{"compound": "hexagonal germania", "system": "C_{i}, minimum-energy geometry along the jump path", "method": "HSE06", "remark": "a rival form or path lies close; not checked against measurements", "defect relaxation volume for q = 0 [Å³]": 18.5}
{"compound": "Pd2Al3", "space_group": "P-3m1, No. 164", "system": "V_{Al}, Wyckoff site with 2 equivalent positions per conventional cell, oriented site-symmetry symbol 3m.", "method": "r2SCAN", "defect relaxation volume (135-site supercell) [Å³]": -2.9}
{"compound": "wurtzite aluminum nitride", "system": "W_{Al}, lowest formation energy configuration for each q", "method": "HSE06", "remark": "not checked against measurements", "Ω_rel for q = +2 with EF at the valence-band maximum [Å³]": 5.5, "charge-state +2 relaxation volume, Fermi level pinned to the conduction band edge [Å³]": 19.5, "gradient of formation energy against tensile biaxial strain, (001) plane, charge +2, p-type limit (EF at VBM) [meV/%]": 24, "strain derivative of the defect formation energy for uniaxial stress along [100] (tensile strain positive), charge state +2, EF at the VBM, minimum over defect orientations [meV/%]": -6, "strain coefficient of the formation energy (tension positive) for uniaxial loading along [100] with free lateral relaxation, most positive over orientations, charge +2, Fermi level at EV [meV/%]": 16}
{"compound": "m-hafnia", "system": "Be_{i}, minimum-energy geometry along the jump path", "method": "PBEsol", "remark": "a rival form or path lies close; not checked against measurements", "Ω_rel for q = +2 with EF at the valence-band maximum [Å³]": -0.4, "charge-state +2 relaxation volume, Fermi level pinned to the conduction band edge [Å³]": 2.6}